Calculated properties

crystal	symmetry	theory	bulk modulus [GPa]	shear modulus [GPa]	Young's modulus [GPa]
monoclinic CrHo₂O₆	C2/c, monoclinic	r²SCAN	134	36	99